r2SCAN+rVV10 on rev-vdW-DF2 geometries run on unmodified copper (111), ordered monolayer of the carboxylic acid C13H26O2 (R-COOH → RCOO* + ½ H2, R = dodecyl) (remark: not checked against measurements; a small difference, which magnifies errors) finished: ΔE_rxn per additional molecule for a coverage change from 3.64 to 4.55 nm⁻² (exothermic if negative) = -1.8 eV, ΔE_rxn per additional molecule for a coverage change from 4.55 to 5.21 nm⁻² (exothermic if negative) = -1.9 eV
BEEF-vdW on rev-vdW-DF2 geometries run on clean monoclinic HfO2(001), ordered monolayer of the thiol C8H18S (R-SH → RS* + H*, R = octyl, H* on a surface anion) (remark: not checked against measurements; a small difference, which magnifies errors; at one density or more, includes a rearrangement of the surface) finished: ΔE_rxn per additional molecule for a coverage change from 2.53 to 3.79 nm⁻² (exothermic if negative) = -1.0 eV